Computed values

Within MACE-MPA-0 (machine-learned potential), a neutral vanadium-on-Al antisite defect (next to 6 Al, 3 V and 3 W) in Al2 C2 V3 W1 (P3m1, #156) (32-atom cell, from the pure elements) is found to have an E_form of 0.88 eV.

Within PBEsol+DMFT, Co1 Cu2 Pt2 (R-3m, #166) is found to have a largest long-lived d-shell local moment in the paramagnetic state of 1.629 μ_B and a largest unscreened (instantaneous) d-shell local moment of 1.877 μ_B.